crystal & symmetry & system & method & remark & result \\
\hline
the aqueous cleavage of the Si-O bond of SiF3-OSi(OH)3 (a cluster model of SiO2) by water & - & 6 further explicit waters, in pure water, associative path & ωB97M-V/C-PCM//B3LYP-D4 & this method missed its lab check; the change with temperature is unreliable & log10 of the Eyring rate per bond in s⁻¹ (80 °C, in pure water) 6.8; log10 of the Eyring rate per bond in s⁻¹ (160 °C, in pure water) 5.9 \\
H loss from Si$_2$H$_6$* to give SiH$_3$SiH$_2$* and H* on the Si-terminated (112) facet of tetragonal-phase MoSi$_2$ already carrying 5.6 I adatoms per nm² & - & 1.24 nm² cell & harmonic transition-state theory on r2SCAN+rVV10//rev-vdW-DF2 & the same calculation in rev-vdW-DF2 missed its lab check on clean surfaces' barriers; the surface itself rearranges; the layer rearranges into a higher form than its reference, and a lower one may exist; the barrier may be far too high, as the path may not begin at the reactant's lowest pose; the search may have missed a lower arrangement of the layer & log10 of the backward rate constant in s⁻¹ (300 °C, per site at unit coverages) 3.8 \\
Fe segregant at the Ti-terminated Ru(0001)/TiN(111) coincidence interface & - & one solute atom per 1.01 nm², matched at 16:13 surface cells, rotated by 13.9°, TiN strained by 0.3% and 0.3% & DFT (r2SCAN) & not checked against measurements; an idealized interface, with no sites tried inside the TiN; the conductor would break within itself first & free-surface segregation energy from a substitutional site in bulk Ru (negative if bound) (solute on the TiN fracture surface) 0.45 eV \\
SiO2 on Si(110) & - & O atom (bonded to 2 Si at 1.63 to 1.67 Å with an angle of 134°; 2.9 Å from the defect's centre; 0.3 Å into the amorphous SiO2 from the interface) at a Si dangling bond (backed by two O and one Si) with added OH (charge 0; 1.6 Å into the amorphous SiO2 from the interface) in a stack & HSE06 ΔSCF & atoms' shifts narrowly missed their lab check; one small model of the interface & core-level O 1s binding-energy shift (relative to the mean line inside the amorphous SiO2 without the defect) -0.90 eV \\
monoclinic hafnium dioxide & P2$_1$/c & Sc$_{\mathrm{Hf}}$, charge +1, spin 1, about C1 symmetry, nucleus: O with 2 Hf at 2.04 to 2.07 Å and 1 Sc at 2.16 Å, 2.56 Å from the atom with the most spin & r2SCAN on HSE06 geometries & a lower, rearranged state exists & quadrupole coupling eQVzz/h of ¹⁷O -2.33 MHz; net spin on the atom (in its Voronoi cell) 0.130 electrons \\
amorphous Ga-Zn oxide (Ga:Zn = 5:1) & - & O atom (of a hydroxyl; neighbours Ga at 1.90 Å (which has 4 O), Ga at 1.91 Å (4 O); H at 0.973 Å; 0.97 Å from the defect) at an O vacancy holding two H (charge +2; as one H on metal and a hydroxyl; the missing O was bonded to 2 Ga and 1 Zn; nearest metals Ga at 1.8 Å, Ga at 2.1 Å, Zn at 2.5 Å, Ga at 2.9 Å and Ga at 3.1 Å) & DFT (r2SCAN) & such values missed their lab check; a learned potential made the glass & quadrupole coupling C_Q of ¹⁷O 7.10 MHz; field-gradient asymmetry η 0.73 \\
β-Si$_3$N$_4$(0001) functionalized with NH$_2$ at 6.0/nm² and NH at 6.0/nm² & - & band of the scissor of NH2 bonded to Si (mixed with the scissor of NH2 bonded to Hf; one mode per cell) at the reacting site before the step N-Hf(NH2)(NMe2)2* + NH3 → N-Hf(NH2)2(NMe2)* + HNMe2 (earlier: Hf(NMe2)4 binds at N-H and loses NMe2 as HNMe2, then NH3 replaces the grafted group's NMe2 with NH2, releasing HNMe2), 1.5 nm² cell & r2SCAN+rVV10 & such values missed their lab check in r2SCAN+rVV10 & harmonic wavenumber 1545 cm-1; harmonic wavenumber with D in place of H 1147 cm-1 \\
α-cristobalite SiO$_2$(101) surface with 4.9 single silanol groups per nm² & - & band of the bend of OH bonded to Si (mixed with the Si-O stretch of OH bonded to Si; motion of the slab's own bonds; the higher in wavenumber of 2 such; one mode per cell) at the reacting site before the step O-MoOCl3* + H2O → O-MoOCl2(OH)* + HCl (earlier: MoOCl4 binds at O-H and loses Cl as HCl), 1.6 nm² cell & r2SCAN+rVV10 & - & share of the named motion in the band 40 % \\